- Ni₂AgCuIn₈ [P422, no. 89]: r2SCAN meta-GGA DOS near EF (about ±0.4 eV) 0.424 states/eV per atom
- Sr₃MgIn [C2/c, no. 15]: DFT (PBEsol) DOS near EF (about ±0.4 eV) 0.747 states/eV per atom
- B33 ZrAl, tantalum-for-zirconium substitution, 1/12 substitution: DFT (PBEsol) DOS near EF (about ±0.4 eV) 0.735 states/eV per atom
- Ti₂Co₆B [Fm3̄m, no. 225], platinum-for-cobalt substitution, 1/24 substitution: DFT (PBEsol) DOS near EF (about ±0.4 eV) 0.718 states/eV per atom, spin polarization near the Fermi level -17.67 %, total spin moment ms of the cell 7.901 Bohr magnetons, highest spin moment of any atom 0.477 Bohr magnetons
- NiAs-type PtSn [P6₃/mmc, no. 194]: HSEsol DOS near EF (about ±0.4 eV) 0.297 states/eV per atom
- Ti₁₀CuSb₅ [C2, no. 5], neutral oxygen interstitial defect, calculated in a cell of 32 atoms: HSE06 hybrid DFT DOS near EF (about ±0.4 eV) 0.539 states/eV per atom
- SrPdP [Amm2, no. 38]: HSE06 hybrid DFT DOS near EF (about ±0.4 eV) 0.391 states/eV per atom, polycrystalline shear modulus in the Voigt-Reuss-Hill approximation 35.87 GPa, VRH Young's modulus 93.46 GPa, highest zone-center phonon frequency of the computed cell 307.4 cm⁻¹, Poisson's ratio νH in the Hill approximation 0.303, longitudinal wave velocity of the polycrystalline aggregate 4.736 km s⁻¹
- titanous fluoride [Pm3̄m, no. 221]: r²SCAN+rVV10 DOS near EF (about ±0.4 eV) 0.543 states/eV per atom, spin polarization near the Fermi level 99.88 %, highest spin moment of any atom 0.791 Bohr magnetons
- TaCoAl₂ [P4/mmm, no. 123]: MS1 DOS near EF (about ±0.4 eV) 0.429 states/eV per atom
- WMo₉Ge₄Si₂ [P1, no. 1], neutral vacancy on the molybdenum sublattice (site 2 of 8), calculated in a cell of 32 atoms: HSE06 hybrid DFT DOS near EF (about ±0.4 eV) 0.441 states/eV per atom
- FeRh4Si2 [R-3m], Ni substituting for Fe, 1 in 4: DFT (PBEsol) DOS near EF (about ±0.4 eV) 0.587 states/eV per atom, spin polarization near the Fermi level -28.95 %, total spin moment ms of the cell 12.96 Bohr magnetons, highest spin moment of any atom 3.084 Bohr magnetons
- YZnIn₂ [P4/mmm, no. 123]: DFT-LDA DOS near EF (about ±0.4 eV) 0.384 states/eV per atom